compound  space group  system  theory  remark  result
WSiGe  P3_212  (0001) surface plane, 4.5 Å film  LDA  doubtful  work function 4.77 eV
NbTa3O10  Pm  -  PBEsol  -  ρ 5.435 g cm⁻³; mean NN distance 1.860 Å; lattice constant a 5.690 Å; length of lattice vector b 3.566 Å; c lattice constant 11.98 Å; conventional unit-cell parameter β 90.03 deg